Computed values

According to PET-MAD-S 1.6 (machine-learned potential), CuAg3Al3 (R3) has a Debye characteristic temperature from elastic data of 260.1 K.
At the r2SCAN level, a neutral missing Sn atom (VSn) in Mg2SnSiN4 (P2221, #17) (32-atom cell, from the pure elements) shows a formation energy E_f of 7.23 eV.
According to LDA, Fe2Ni5 (C2/c, #15) has an electronic density of states near the Fermi level (within about 0.4 eV) of 1.099 states/eV per atom, a near-EF spin polarization of -56.08 % and a highest spin moment of any atom of 2.673 μ_B.
According to HSE06, ZrWTi3C5 (R3m, #160) has an electronic density of states near the Fermi level (within about 0.4 eV) of 0.182 states/eV per atom.
At the MACE-MPA-0 (machine-learned potential) level, La4AgAl (P4/mmm, #123) shows a lowest optical-branch frequency at the BZ center (negative for an imaginary mode) of 34.43 cm⁻¹.
At the r2SCAN level, a (11-20) slab of Cd5STe4 (R3m, #160) (4.5 Å film) shows a calculated Eg^dir of 2.390 eV.
According to r2SCAN, a (001) slab of YPdAl (Pnma, #62) (11.5 Å film) has an electronic density of states near the Fermi level (within about 0.2 eV) of 0.651 states/eV per atom.
At the r2SCAN level, FeSeO4 (Pmn21) (remark: not the ground state) shows a unit cell dimension a of 6.057 angstrom, a unit-cell edge length b of 4.944 angstrom and a lattice parameter c of 4.803 angstrom.